First-principles data

- PtMoS4 (P2/m), at 1 GPa: optB88-vdW density of states within about 0.2 eV of the Fermi energy 0.579 states/eV per atom
- tetragonal ordered Hf₀.₅Zr₀.₅O₂ (P-4m2, No. 115), +1% biaxial strain in the (001) plane: HSE06@PBE computed energy gap 6.11 eV
- WTe₂, isolated sheet, +1.6% biaxial strain in its plane: PBE0@PBE conduction band minimum below the vacuum level 3.07 eV
- tetragonal NbAg (P4/nmm, No. 129), +1% biaxial strain in the (001) plane: GGA-PBE density of states within about 0.2 eV of the Fermi energy 0.782 states/eV per atom, mean Fermi speed 3.989 10⁵ m/s, elastic strain energy 2.470 meV per atom, direction-averaged in-plane stress σip (positive for tension) 2.033 GPa